formula	symmetry	system	theory	result
Zr5YN6	C2/m	-	r2SCAN+rVV10	ρ 7.06 g/cm3; energy relative to competing phases 22 meV/atom; E_coh 7.27 eV/atom; electronic density of states at the Fermi level N(EF) 0.30 per eV per atom
telluronevskite (Bi3TeSe2)	-	temperature: 300	scattering in proportion to the density of states in r2SCAN with spin-orbit coupling	undoped Seebeck coefficient at 300 K (scattering rate proportional to the DOS) -47 uV/K